Computed values

1. BeZnS2 [No. 156], under uniaxial strain of +1% in the [0001] direction: DFT (PBEsol) bulk modulus 84 GPa
2. HfZrNi4Si4 [No. 65]: DFT (PBEsol) bulk modulus 189 GPa
3. CaAuSb [P63/mmc]: DFT (PBEsol) bulk modulus 59 GPa
4. NaInO2 [R-3m], +2.4% biaxial strain in the (0001) plane: DFT (PBEsol) bulk modulus 85 GPa